| formula | symmetry | functional | remark | net magnetization [μB per atom] |
|---|---|---|---|---|
| CaCoIn5 | P4/mmm | r²SCAN | - | 0.00 |
| Rb2AgAs | Cmcm | r²SCAN | - | 0.00 |
| HfZr3Se6 | C2/m | r²SCAN+rVV10 | - | 0.00 |
| stannite-type CuZn2GaS4 | - | r²SCAN | - | 0.00 |
| MgCoGa2 | P21/c | r²SCAN | the magnetic order is undecided | 0.00 |
| Sr2Fe4GeP3 | P4mm | r²SCAN | - | 0.00 |
| Cu2SnSeS2 | Cmc2_1 | r²SCAN+rVV10 | - | 0.00 |
| chalcopyrite zinc germanium phosphide | I-42d | r²SCAN+rVV10 | - | 0.00 |